Relaxed structures from a DFT study of SiH2CH3 adsorbed on Si/Ti-terminated C54-TiSi2(131) (axes a < b < c)

They can include metastable forms and reference structures, such as a clean host or a free molecule. Learned potentials proposed many of the starting structures, and made any amorphous part.

A slab (CH5Si49Ti24), relaxed in rev-vdW-DF2 with the first 36 atoms held:
79
Lattice="11.2998 0 0 -0.3276 9.7828 0 0 0 25" pbc="T T F"
Ti 2.534 0.134 6.02
Si -0.004 1.211 6
Si 8.731 2.317 6.04
Ti 6.192 3.394 6.02
Si 3.653 4.472 6
Si 1.088 5.578 6.04
Ti 9.849 6.655 6.02
Si 7.311 7.733 6
Si 4.746 8.839 6.04
Si 6.667 0.95 6.575
Si 4.103 2.057 6.615
Ti 1.564 3.134 6.596
Si 10.325 4.211 6.575
Si 7.76 5.317 6.615
Ti 5.221 6.395 6.596
Si 2.682 7.472 6.575
Si 0.117 8.578 6.615
Ti 8.879 9.656 6.596
Si 4.083 0.167 8.302
Si 1.518 1.274 8.342
Ti 10.279 2.351 8.322
Si 7.74 3.428 8.302
Si 5.175 4.535 8.342
Ti 2.636 5.612 8.322
Si 0.098 6.689 8.302
Si 8.832 7.796 8.342
Ti 6.294 8.873 8.322
Si 8.189 1.013 8.918
Ti 5.651 2.09 8.898
Si 3.112 3.168 8.878
Si 0.547 4.274 8.918
Ti 9.308 5.351 8.898
Si 6.769 6.428 8.878
Si 4.204 7.535 8.918
Ti 1.666 8.612 8.898
Si 10.427 9.69 8.878
Si 0.529 2.372 10.61
Si 9.294 3.468 10.605
Si 4.15 5.654 10.607
Si 7.822 8.916 10.62
Si 5.59 0.27 10.709
Ti 3.046 1.333 10.693
Ti 6.694 4.591 10.676
Si 1.597 6.791 10.694
Ti 10.357 7.85 10.673
Ti 9.736 1.024 11.218
Si 7.227 2.154 11.203
Ti 2.077 4.303 11.223
Si 10.88 5.408 11.185
Ti 5.741 7.561 11.217
Si 3.235 8.67 11.177
Si 4.599 3.274 11.303
Si 8.266 6.52 11.28
Si 0.627 9.769 11.28
Si 8.406 4.463 12.714
Ti 7.14 0.299 12.907
Ti 10.813 3.504 12.854
Ti 3.116 6.814 12.889
Si 0.649 7.788 12.943
Si 4.694 1.332 12.962
Si 1.997 2.459 12.983
Si 5.527 5.723 12.958
Si 9.316 8.976 13.004
Si 7.271 7.638 13.416
Si -0.029 1.033 13.497
Ti 6.296 3.361 13.532
Si 1.064 5.371 13.518
Ti 9.777 6.434 13.55
Si 4.73 8.658 13.507
Ti 2.223 9.778 13.451
Si 8.792 2.088 13.564
Si 3.554 4.341 13.552
Si 7.4 5.566 14.789
H 7.088 3.95 15.154
H 9.007 5.673 15.179
H 5.624 6.106 16.449
C 6.723 6.165 16.454
H 7.019 7.206 16.647
H 7.105 5.525 17.265

A slab (CH5Si49Ti24), relaxed in rev-vdW-DF2 with the first 36 atoms held:
79
Lattice="11.2998 0 0 -0.3276 9.7828 0 0 0 25" pbc="T T F"
Ti 2.534 0.134 6.02
Si -0.004 1.211 6
Si 8.731 2.317 6.04
Ti 6.192 3.394 6.02
Si 3.653 4.472 6
Si 1.088 5.578 6.04
Ti 9.849 6.655 6.02
Si 7.311 7.733 6
Si 4.746 8.839 6.04
Si 6.667 0.95 6.575
Si 4.103 2.057 6.615
Ti 1.564 3.134 6.596
Si 10.325 4.211 6.575
Si 7.76 5.317 6.615
Ti 5.221 6.395 6.596
Si 2.682 7.472 6.575
Si 0.117 8.578 6.615
Ti 8.879 9.656 6.596
Si 4.083 0.167 8.302
Si 1.518 1.274 8.342
Ti 10.279 2.351 8.322
Si 7.74 3.428 8.302
Si 5.175 4.535 8.342
Ti 2.636 5.612 8.322
Si 0.098 6.689 8.302
Si 8.832 7.796 8.342
Ti 6.294 8.873 8.322
Si 8.189 1.013 8.918
Ti 5.651 2.09 8.898
Si 3.112 3.168 8.878
Si 0.547 4.274 8.918
Ti 9.308 5.351 8.898
Si 6.769 6.428 8.878
Si 4.204 7.535 8.918
Ti 1.666 8.612 8.898
Si 10.427 9.69 8.878
Si 5.64 0.215 10.614
Si 0.497 2.393 10.601
Si 4.168 5.657 10.619
Si 7.846 8.892 10.608
Ti 3.045 1.325 10.671
Si 9.244 3.529 10.695
Ti 6.703 4.591 10.672
Si 1.607 6.792 10.707
Ti 10.364 7.853 10.69
Ti 9.726 1.038 11.21
Si 7.22 2.154 11.196
Ti 2.085 4.303 11.223
Si 10.879 5.409 11.178
Ti 5.754 7.549 11.218
Si 3.248 8.673 11.2
Si 0.947 0.011 11.294
Si 4.61 3.26 11.284
Si 8.273 6.505 11.284
Si 4.75 1.201 12.743
Ti 7.161 0.243 12.849
Si 1.866 2.433 12.903
Ti 10.768 3.548 12.89
Ti 3.159 6.822 12.906
Si 8.295 4.518 12.961
Si 5.656 5.714 12.991
Si 0.709 7.849 12.959
Si 9.31 8.981 12.974
Si 3.615 4.371 13.41
Ti 2.627 0.097 13.532
Si 11.198 1.071 13.546
Si 8.73 2.093 13.512
Ti 6.122 3.2 13.548
Si 1.066 5.409 13.509
Ti 9.865 6.515 13.451
Si 7.291 7.557 13.502
Si 4.811 8.611 13.564
Si 3.704 2.286 14.834
H 3.285 0.718 15.214
H 6.413 2.195 15.41
C 5.402 2.431 15.832
H 2.843 2.89 15.918
H 5.432 3.388 16.374
H 5.303 1.622 16.574

A slab (CH5Si49Ti24), relaxed in rev-vdW-DF2 with the first 36 atoms held:
79
Lattice="11.2998 0 0 -0.3276 9.7828 0 0 0 25" pbc="T T F"
Ti 2.534 0.134 6.02
Si -0.004 1.211 6
Si 8.731 2.317 6.04
Ti 6.192 3.394 6.02
Si 3.653 4.472 6
Si 1.088 5.578 6.04
Ti 9.849 6.655 6.02
Si 7.311 7.733 6
Si 4.746 8.839 6.04
Si 6.667 0.95 6.575
Si 4.103 2.057 6.615
Ti 1.564 3.134 6.596
Si 10.325 4.211 6.575
Si 7.76 5.317 6.615
Ti 5.221 6.395 6.596
Si 2.682 7.472 6.575
Si 0.117 8.578 6.615
Ti 8.879 9.656 6.596
Si 4.083 0.167 8.302
Si 1.518 1.274 8.342
Ti 10.279 2.351 8.322
Si 7.74 3.428 8.302
Si 5.175 4.535 8.342
Ti 2.636 5.612 8.322
Si 0.098 6.689 8.302
Si 8.832 7.796 8.342
Ti 6.294 8.873 8.322
Si 8.189 1.013 8.918
Ti 5.651 2.09 8.898
Si 3.112 3.168 8.878
Si 0.547 4.274 8.918
Ti 9.308 5.351 8.898
Si 6.769 6.428 8.878
Si 4.204 7.535 8.918
Ti 1.666 8.612 8.898
Si 10.427 9.69 8.878
Si 0.52 2.393 10.621
Si 4.184 5.648 10.627
Si 7.83 8.906 10.613
Si 5.603 0.254 10.674
Ti 3.046 1.324 10.68
Si 9.258 3.514 10.677
Ti 6.715 4.582 10.666
Si 1.616 6.778 10.679
Ti 10.359 7.848 10.66
Ti 9.725 1.043 11.211
Si 7.223 2.143 11.177
Ti 2.09 4.307 11.238
Si 10.883 5.407 11.175
Ti 5.74 7.564 11.248
Si 3.205 8.668 11.204
Si 0.944 0.001 11.258
Si 4.62 3.254 11.267
Si 8.262 6.526 11.278
Ti 7.165 0.288 12.875
Ti 10.788 3.535 12.885
Si 8.339 4.539 12.888
Ti 3.141 6.781 12.933
Si 0.649 7.845 12.888
Si 4.657 1.304 12.965
Si 1.959 2.463 12.956
Si 5.669 5.711 12.973
Si 9.3 8.99 12.954
Ti 6.224 3.247 13.444
Si 3.712 4.235 13.447
Ti 9.854 6.53 13.439
Si 4.806 8.706 13.437
Ti 2.51 0.013 13.491
Si 11.259 1.043 13.48
Si 8.754 2.114 13.535
Si 1.003 5.431 13.456
Si 7.343 7.563 13.481
H 2.768 6.678 14.83
Si 3.481 8.05 15.195
H 2.39 9.191 15.366
H 4.788 6.976 16.986
C 4.059 7.799 16.959
H 4.544 8.709 17.336
H 3.213 7.548 17.616
